First-principles data

EtI adsorbed on TiN(111), with a full layer of NH in the places of the next N, molecular adsorbate, areal density 1.08 nm⁻²; rev-vdW-DF2 (remark: not checked against measurements; an idealized termination); electronic adsorption energy ΔE_ads, exothermic negative: -0.38 eV
HfCp(NMe2)3 adsorbed on W(110), with half a layer of O in threefold hollows (2×1), molecular adsorbate, areal density 0.88 nm⁻²; vdW-DF2 (remark: not checked against measurements; at best metastable, as a reacted form is lower in r2SCAN+rVV10); electronic adsorption energy ΔE_ads, exothermic negative: -0.73 eV
EtOH adsorbed on amorphous HfO2 with 6.7 OH per nm², molecular adsorbate, areal density 0.84 nm⁻²; r2SCAN+rVV10 (remark: not checked against measurements; one small patch, and a learned potential made the glass); electronic adsorption energy ΔE_ads, exothermic negative: -1.13 eV
adsorbed SiCl4 on fluorinated bixbyite-phase In2O3(111) with an F density of 10.1 nm⁻², molecular adsorbate, areal density 0.56 nm⁻²; ωB97M-V//r2SCAN+rVV10 (remark: not checked against measurements; one of several forms of this termination; at best metastable, as a reacted form is lower in r2SCAN+rVV10; a bond of the surface opens); electronic adsorption energy ΔE_ads, exothermic negative: -0.76 eV
H2 adsorbed on Mo(110) precovered with 1.1 PhEt per nm², 1.75 nm² cell, PhEt: ethylbenzene; rev-vdW-DF2 (remark: this method missed its lab check on clean surfaces; it may split as it lands); adsorbate binding energy (negative = attractive): -0.39 eV
O2 on a fluorinated β-Ga2O3(010) slab with 2.9 terminal and 8.7 bridging F per square nanometre, molecular adsorbate, areal density 0.73 nm⁻²; RPBE-D3//r2SCAN+rVV10 (remark: not checked against measurements; the surface is metastable, as it has a lower form); electronic adsorption energy ΔE_ads, exothermic negative: -0.11 eV
HfCl4 adsorbed on GaN(0001), with three F for every four top Ga atoms, coverage 0.95 per nm², intact; ωB97M-V//r2SCAN+rVV10 (remark: not checked against measurements; the slab has an unscreened polarization field; a bond of the surface opens); electronic adsorption energy ΔE_ads, exothermic negative: -3.12 eV
HfCp(NMe2)3 adsorbed on bare Si0.5Ge0.5(100), with buckled dimers (p(2×2)), coverage 0.82 per nm², intact; rev-vdW-DF2//r2SCAN+rVV10 (remark: the same calculation in r2SCAN+rVV10 missed its lab check; partly dissociated, with a bond stretched by over 18%; one random arrangement of the alloy; at best metastable, as a reacted form is lower in r2SCAN+rVV10); electronic adsorption energy ΔE_ads, exothermic negative: -1.82 eV
atomic F adsorbed on bare rutile TiO2(110), coverage 0.87 per nm²; RPBE-D3//r2SCAN+rVV10 (remark: not checked against measurements; a self-trapped state could be lower; the gap nearly closes, so it's sensitive to the cell and method; depends on the slab's thickness); electronic adsorption energy ΔE_ads, exothermic negative: -2.59 eV; adsorption energy relative to ½ F2: -1.61 eV
RhCl(PF3)2* on Rh(111); r2SCAN+rVV10//rev-vdW-DF2 (remark: the same calculation in rev-vdW-DF2 missed its lab check; the slab's lower magnetic state isn't used); adsorbate binding energy (negative = attractive): -3.86 eV; formation energy referenced to solid Rh and gas-phase HCl, HF, PH3 and H2: -7.01 eV
SiI3CH3 adsorbate on the silicon-terminated (111) face of TiSi2 in the C54 structure; r2SCAN+rVV10//rev-vdW-DF2 (remark: the same calculation in rev-vdW-DF2 missed its lab check); adsorbate binding energy (negative = attractive): -0.66 eV; ΔE_form (ref. CH4(g), SiH4(g), HI(g), H2(g)): -2.70 eV
CH2CCH2 adsorbed on Ir(111); optB88-vdW//rev-vdW-DF2 (remark: the same calculation in rev-vdW-DF2 missed its lab check); adsorbate binding energy (negative = attractive): -2.51 eV; E_form using CH4 gas and H2 gas as references: 2.13 eV
GaMe3 adsorbed on amorphous Al2O3 with 7.2 OH per nm², coverage 0.90 per nm², intact; RPBE-D3//r2SCAN+rVV10 (remark: not checked against measurements; one small patch, and a learned potential made the glass; the surface is metastable, as it has a lower form; a bond of the surface opens); electronic adsorption energy ΔE_ads, exothermic negative: -1.06 eV
fluorinated wz-ZnO(10-10) (11.9 F/nm²) with adsorbed ClF3, molecular adsorbate, areal density 0.75 nm⁻²; r2SCAN+rVV10 (remark: not checked against measurements; the surface is metastable, as it has a lower form; at best metastable, as a reacted form is lower in r2SCAN+rVV10); electronic adsorption energy ΔE_ads, exothermic negative: -0.84 eV
Si2H6 adsorbed on β-Si3N4(0001) with 6.0 F and 6.0 NH per nm², coverage 0.67 per nm², intact; RPBE-D3//r2SCAN+rVV10 (remark: not checked against measurements); electronic adsorption energy ΔE_ads, exothermic negative: -0.34 eV
B2H6 adsorbate on the (101) surface of α-cristobalite SiO2 bearing 2.4 Me3SiO– and 2.4 OH groups per nm², molecular adsorbate, areal density 0.61 nm⁻²; HSE06-D3//r2SCAN+rVV10 (remark: not checked against measurements; one of several forms of this termination); electronic adsorption energy ΔE_ads, exothermic negative: -0.35 eV
atomic N on the AlN(0001) surface with its top Al atoms 75% NH2-capped and 25% NH3-capped, at an adsorbate coverage of 1.00 per square nanometre; RPBE-D3//r2SCAN+rVV10 (remark: not checked against measurements; the slab has an unscreened polarization field; at best metastable, as a reacted form is lower in r2SCAN+rVV10); electronic adsorption energy ΔE_ads, exothermic negative: -1.17 eV; adsorption energy relative to ½ N2: 3.88 eV
Si-terminated PtSi(011) slab (axes b < a < c) carrying adsorbed SiClF3; rev-vdW-DF2 (remark: this method missed its lab check); adsorbate binding energy (negative = attractive): -0.27 eV; ΔE_form (ref. HF(g), SiH4(g), HCl(g), H2(g)): -4.91 eV
NHNH* on Pt(111); r2SCAN+rVV10//rev-vdW-DF2 (remark: the same calculation in rev-vdW-DF2 missed its lab check); adsorbate binding energy (negative = attractive): -1.97 eV; E_form using NH3 gas and H2 gas as references: 1.61 eV
Ni(Me-amd)2 adsorbed on Ni/Si-terminated NiSi(111) precovered with 2.6 Si per nm², 1.54 nm² cell, Me-amd: N,N'-dimethylacetamidinate; optB88-vdW//rev-vdW-DF2 (remark: the same calculation in rev-vdW-DF2 missed its lab check on clean surfaces; the surface itself rearranges); adsorbate binding energy (negative = attractive): -3.75 eV; ΔΔE_ads vs. clean surface (positive = weaker binding): 1.21 eV
AlMeCl2 adsorbed on Ru(0001), with a full layer of H in fcc hollows, molecular adsorbate, areal density 0.99 nm⁻²; r2SCAN+rVV10 (remark: not checked against measurements; counts from the monomer, though the vapour can be largely dimers); electronic adsorption energy ΔE_ads, exothermic negative: -0.62 eV
EtOH adsorbed on a free monolayer of WSe2, coverage 0.66 per nm², intact; RPBE-D3//r2SCAN+rVV10 (remark: not checked against measurements); electronic adsorption energy ΔE_ads, exothermic negative: -0.31 eV
aniline adsorbed on fluorinated monoclinic ZrO2(-111), with 18.0 F per nm², molecular adsorbate, areal density 0.75 nm⁻²; RPBE-D3//r2SCAN+rVV10 (remark: not checked against measurements; the surface is metastable, as it has a lower form; a bond of the surface opens); electronic adsorption energy ΔE_ads, exothermic negative: -1.11 eV
HCl on the clean SrO-terminated tetragonal SrTiO3(001) surface, molecular adsorbate, areal density 0.83 nm⁻²; ωB97M-V//r2SCAN+rVV10 (remark: not checked against measurements; the real surface's reconstruction is left out; at best metastable, as a reacted form is lower in r2SCAN+rVV10); electronic adsorption energy ΔE_ads, exothermic negative: -0.28 eV
atomic Cl adsorbed on bare WC(0001), ending in W, at an adsorbate coverage of 1.14 per square nanometre; RPBE (remark: the same calculation in r2SCAN+rVV10 missed its lab check); electronic adsorption energy ΔE_ads, exothermic negative: -4.00 eV; adsorption energy relative to ½ Cl2: -2.71 eV
CpH adsorbed on bare Cu(111), coverage 1.14 per nm², intact; r2SCAN+rVV10 in VASP (remark: this method missed its lab check); electronic adsorption energy ΔE_ads, exothermic negative: -0.94 eV
HNMe2 adsorbed on Si(111), with one CH3 on each top Si atom, molecular adsorbate, areal density 0.87 nm⁻²; HSE06-D3//r2SCAN+rVV10 (remark: not checked against measurements); electronic adsorption energy ΔE_ads, exothermic negative: -0.28 eV
CH3C(O)CHCCH2 adsorbed on the Al/Ir termination of IrAl(110); optB88-vdW//rev-vdW-DF2 (remark: the same calculation in rev-vdW-DF2 missed its lab check); adsorbate binding energy (negative = attractive): -2.74 eV; E_form (ref. CH4(g), H2O(g), H2(g)): 4.41 eV
C2H2(ads) on Al3Ta(110) with Al termination; rev-vdW-DF2 (remark: this method missed its lab check); adsorbate binding energy (negative = attractive): -1.78 eV; E_form using CH4 gas and H2 gas as references: 2.73 eV
Ni(Me-amd)2 adsorbed on Al/Ni-terminated NiAl(110) precovered with 4.9 CN per nm², 1.64 nm² cell, Me-amd: N,N'-dimethylacetamidinate; RPBE//rev-vdW-DF2 (remark: the same calculation in rev-vdW-DF2 missed its lab check on clean surfaces); adsorbate binding energy (negative = attractive): 0.30 eV
AlMe3 adsorbed on a free monolayer of MoSe2, molecular adsorbate, areal density 0.66 nm⁻²; rev-vdW-DF2//r2SCAN+rVV10 (remark: not checked against measurements; counts from the monomer, though the vapour can be largely dimers); electronic adsorption energy ΔE_ads, exothermic negative: -0.50 eV
1,3-dimethylimidazol-2-ylidene adsorbed on amorphous Si2N2O with 1.7 NH2, 3.4 OH and 3.4 NH per nm², molecular adsorbate, areal density 0.85 nm⁻²; HSE06-D3//r2SCAN+rVV10 (remark: not checked against measurements; one small patch, and a learned potential made the glass; the surface is metastable, as it has a lower form); electronic adsorption energy ΔE_ads, exothermic negative: -1.10 eV